Computed values

hexagonal La<sub>2</sub>O<sub>3</sub> (P-3m1, No. 164), defect pair of a fluorine-on-oxygen substitution and a hafnium-on-lanthanum substitution, charge -1, spin 1/2, on the O site with 6 La at a mean 2.73 Å, about C1 symmetry, nucleus: La with 7 O at 2.30 to 2.90 Å, 3.7 Å from the atom with the most spin
functional: HSE
remark: the cell is far too small for this state; the isotropic part lacks core polarization
lanthanum-139 principal hyperfine constant closest to zero: 8.28 MHz
principal ¹³⁹La hyperfine coupling of second-largest magnitude: 11.0 MHz
eigenvalue of the ¹³⁹La hyperfine interaction tensor with the largest absolute value: 29.6 MHz